| Formula | Symmetry | System | Functional | Remark | Result |
|---|---|---|---|---|---|
| RuSi$_{3}$Sr | I4mm, no. 107 | (100) surface, 4.2 Å film | PBEsol+DMFT | - | largest long-lived d-shell local moment in the paramagnetic state 0.142 Bohr magnetons; maximum equal-time d-shell moment 1.447 Bohr magnetons; quasiparticle mass enhancement 1.093 |
| BRh$_{6}$Ti$_{2}$ | Fm-3m, no. 225 | (111) surface, 18.0 Å film | HSE | - | E$_{vac}$ − E$_{F}$ 5.21 eV |
| FMoO$_{4}$Sc | C2/m, no. 12 | (001) surface, 14.8 Å film | HISS | doubtful: it includes the strain energy of another functional's geometry | E$_{surf}$ 0.42 J/m2 |
| BaMo3Te3 | - | (0001) film, about 11 Å thick | HISS | - | theoretical band-gap energy 0.00 eV |
| VMo3Ga2C2 | P3m1 | (11-20) surface, 4.5 Å film | DFT-LDA | - | E$_{vac}$ − E$_{F}$ 4.40 eV |
| ordered Zr$_{0.75}$Ti$_{0.25}$As | P3m1, no. 156 | neutral vacancy on the Ti sublattice (VTi), 32-atom cell | r²SCAN+D3(BJ) | - | DOS near E$_{F}$ (about ±0.4 eV) 0.412 states/eV per atom |
| LuO$_{6}$ScY$_{2}$ | P2$_{1}$/c, no. 14 | (010) surface, 5.5 Å film | r²SCAN | - | electron affinity 2.23 eV |
| Hf$_{2}$Se$_{3}$TaTe$_{3}$ | Cm, no. 8 | two-dimensional (2D) nanosheet, 1 layer | r²SCAN+D3(BJ)-ATM+SOC | doubtful: it includes the strain energy of another functional's geometry | E$_{f}$ -0.95 eV atom⁻¹ |
| InIr$_{2}$Ti | P4/mmm, no. 123 | - | MACE-MPA-0 (machine-learned potential) | - | E$_{f}$ -0.55 eV atom⁻¹ |
| SrCo4Ge6 | I-42m | - | SevenNet-0 (machine-learned potential) | - | E$_{f}$ -0.34 eV atom⁻¹ |
| AuGaS$_{2}$ | R-3m, no. 166 | (11-20) surface, 7.2 Å film | GGA-PBEsol | - | valence band maximum below the vacuum level 6.07 eV |
| La₄SOSe₄ | Amm2 | - | HSE | doubtful: it includes the strain energy of another functional's geometry | excess enthalpy over a mechanical mixture of Cmcm La$_{2}$SSe$_{2}$ and Cmcm La$_{2}$OSe$_{2}$ -20.73 meV per atom |
| AsGa$_{3}$PSb | P2$_{1}$, no. 4 | Te-for-Sb substitution (TeSb), 1 in 8 | HSE | - | theoretical widest DOS gap near the Fermi level E$_{F}$ 0.965 eV; theoretical E$_{LUMO}$ − E$_{HOMO}$ 0.000 eV |
| Co$_{9}$Fe | P-6m2, no. 187 | Ni-for-Co substitution (NiCo) (site 5 of 5), 11.1% Ni | OFR2 | - | DOS near E$_{F}$ (about ±0.4 eV) 0.873 states/eV per atom; degree of spin polarisation around E$_{F}$ -61.90 %; total spin magnetic moment of the cell 16.57 Bohr magnetons; highest spin magnetic moment among all atomic sites 2.548 Bohr magnetons |
| Al$_{7}$Ni$_{5}$Pt$_{2}$ | P2/m, no. 10 | - | HSE12 | - | DOS near E$_{F}$ (about ±0.4 eV) 0.254 states/eV per atom |
| EuCuOSe | P4/nmm | (100) surface, 5.9 Å film | BEEF-vdW | - | E$_{vac}$ − E$_{F}$ 4.62 eV |
| BrCuINa | P3m1, no. 156 | (11-20) surface, 6.5 Å film | HISS | - | electron affinity 2.32 eV |
| CuMgP | F-43m, no. 216 | - | GGA-PBEsol | - | C44 41.89 GPa; isotropic Poisson ratio (VRH) 0.297; speed of sound (longitudinal, polycrystalline) 5.912 km s⁻¹; speed of sound (shear waves, polycrystal) 3.175 km s⁻¹; Debye temperature Θ$_{D}$ from the average sound velocity 418.3 K |
| MgO$_{8}$P$_{2}$Sn | C2/m, no. 12 | - | r²SCAN | - | theoretical band-gap energy 3.76 eV |
| LiC$_{2}$HO$_{2}$ | P-1, no. 2 | (010) surface, 4.7 Å film | HSE12 | - | theoretical minimum direct band gap 4.966 eV |
| C$_{4}$TaTi$_{4}$V$_{3}$ | R3m, no. 160 | neutral vacancy on the C sublattice ($\mathrm{v_{C}}$) (next to 3 Ti and 3 V), 24-atom cell | r²SCAN+SOC | doubtful: the average over energy may be far from the value at the Fermi level itself, and can even change the other way | DOS near E$_{F}$ (about ±0.4 eV) 0.802 states/eV per atom |
| Br$_{4}$F$_{2}$Rb$_{2}$Ta | C2/m, no. 12 | (110) surface, 5.9 Å film | HSE | - | E$_{vac}$ − E$_{F}$ 3.78 eV |
| C$_{2}$SiTi$_{2}$W | P3m1, no. 156 | - | HSE | - | DOS near E$_{F}$ (about ±0.4 eV) 0.310 states/eV per atom |
| Br$_{4}$Cl$_{11}$Cs$_{16}$Se | C2/m, no. 12 | - | DFT-LDA | - | highest spin magnetic moment among all atomic sites 0.840 Bohr magnetons |
| Au$_{2}$Nb | P6/mmm, no. 191 | - | WC | - | DOS near E$_{F}$ (about ±0.4 eV) 0.368 states/eV per atom |
| C$_{2}$CaCoFe | I-4m2, no. 119 | (100) surface, 6.8 Å film | DFT-LDA | - | valence band maximum below the vacuum level 4.31 eV |
| HfTaVC2 | R3m | B substituting for C (next to 3 Ta and 3 V), 1 in 14 | TM | doubtful: it includes the strain energy of another functional's geometry | substitutional energy 0.48 eV |
| ScW | P4/nmm, no. 129 | (001) surface, 22.5 Å film | MACE-MPA-0 (machine-learned potential) | - | E$_{surf}$ 0.83 J/m2 |
| S$_{5}$Ta | P2$_{1}$/m, no. 11 | two-dimensional (2D) nanosheet, 2 layers | mBEEF | - | DOS near E$_{F}$ (about ±0.2 eV) 0.255 states/eV per atom |
| LiNb$_{4}$O$_{6}$ | Pmmm, no. 47 | neutral vacancy on the Nb sublattice (VNb) (site 1 of 3), 33-atom cell, from the pure elements | r²SCAN | - | ΔE$_{f}$ 2.75 eV |
| Mg3In | P63/mmc | Pb substituting for In, 1 in 12 | HSE | doubtful | substitutional energy 0.06 eV |
| AgHfZn | I4mm, no. 107 | (110) surface, 10.8 Å film | HSE03 | doubtful: it includes the strain energy of another functional's geometry | E$_{surf}$ 1.38 J/m2 |